Calculated properties

## BaBr$_5$SbSr$_3$ (Imm2), biaxially strained by -2.4% in the (010) plane, cell otherwise fixed
r2SCAN meta-GGA results
energy difference ΔE with respect to the unstrained lattice: 8.909 meV atom⁻¹
mean in-plane stress (negative in compression): -1.672 GPa

## NNbO$_2$Sr (I4cm), +1% strain along the [110] axis, no transverse cell relaxation
DFT (PBEsol) results
energy difference ΔE with respect to the unstrained lattice: 1.193 meV atom⁻¹
axial stress under uniaxial loading (tensile positive): 2.893 GPa

## AlGa$_3$N$_3$P (Pm), +1.6% strain along the [100] axis, no transverse cell relaxation
DFT (PBEsol) results
energy difference ΔE with respect to the unstrained lattice: 3.155 meV atom⁻¹
axial stress under uniaxial loading (tensile positive): 4.798 GPa

## Heusler Co$_2$MnSi (Fm-3m), under biaxial strain of +1.5% in the (110) plane
MACE-MPA-0 (machine-learned potential) results
energy difference ΔE with respect to the unstrained lattice: 6.005 meV atom⁻¹
mean in-plane stress (negative in compression): 5.584 GPa

## CdAlAsSe (R3m), -2% biaxial strain in the (0001) plane
DFT (PBEsol) results
energy difference ΔE with respect to the unstrained lattice: 7.458 meV atom⁻¹
mean in-plane stress (negative in compression): -2.402 GPa

## ScAlN2 (R3m), -3% biaxial strain in the (11-20) plane
CHGNet 0.3.0 (machine-learned potential) results
energy difference ΔE with respect to the unstrained lattice: 14.81 meV atom⁻¹
mean in-plane stress (negative in compression): -5.882 GPa

## ordered Sc$_{0.5}$Ga$_{0.5}$N (R-3m), uniaxial strain ∥ [0001]: -1%
PET-OMat-S+D3(BJ) (machine-learned potential) results
energy difference ΔE with respect to the unstrained lattice: 1.104 meV atom⁻¹
axial stress under uniaxial loading (tensile positive): -3.461 GPa

## 3R delafossite CuO$_2$Y, strained +3% in shear between [11-20] and [1-100]
PET-OMat-S+D3(BJ) (machine-learned potential) results
energy difference ΔE with respect to the unstrained lattice: 3.042 meV atom⁻¹
τ$_{shear}$: 2.025 GPa

## hafnium sulfide HfS$_2$ (R-3m), uniaxial strain ∥ [0001]: -1%
vdW-DF-C09 results
energy difference ΔE with respect to the unstrained lattice: 0.283 meV atom⁻¹
axial stress under uniaxial loading (tensile positive): -0.450 GPa

## SSeZr (P3m1), under biaxial strain of +2% in the (0001) plane
PET-MAD-S 1.6+D3(BJ) (machine-learned potential) results
energy difference ΔE with respect to the unstrained lattice: 8.934 meV atom⁻¹
mean in-plane stress (negative in compression): 2.881 GPa

## Li2BaTiO4 (I-42m), +0.75% uniaxial strain along [001]
rigid-ion Morse (force field) results
energy difference ΔE with respect to the unstrained lattice: 0.207 meV atom⁻¹
axial stress under uniaxial loading (tensile positive): 0.656 GPa

## O$_{12}$Se$_3$Te (P2), strained +3% in shear between [001] and [010]
DFT (PBEsol) results
energy difference ΔE with respect to the unstrained lattice: 2.210 meV atom⁻¹
τ$_{shear}$: 2.105 GPa

## ScNbMoGa (P4mm), +1% biaxial strain in the (110) plane
PET-OMat-S (machine-learned potential) results
energy difference ΔE with respect to the unstrained lattice: 2.333 meV atom⁻¹
mean in-plane stress (negative in compression): 2.037 GPa

## hafnium zirconium platinum selenide HfZrPtSe$_6$ (P3m1), strained +2.25% in shear between [11-20] and [1-100]
r²SCAN+D3(BJ) results
energy difference ΔE with respect to the unstrained lattice: 1.981 meV atom⁻¹
τ$_{shear}$: 1.171 GPa

## ordered Hf$_{0.75}$Zr$_{0.25}$O$_2$ (P-4m2), under biaxial strain of -2.25% in the (100) plane
PET-MAD-S 1.6+D3(BJ) (machine-learned potential) results
energy difference ΔE with respect to the unstrained lattice: 11.72 meV atom⁻¹
mean in-plane stress (negative in compression): -7.933 GPa

## indium gallium aluminum oxide In$_5$GaAl$_2$O$_{12}$ (P1), biaxially strained by +3% in the (100) plane, cell otherwise fixed
r2SCAN meta-GGA results
energy difference ΔE with respect to the unstrained lattice: 23.61 meV atom⁻¹
mean in-plane stress (negative in compression): 9.984 GPa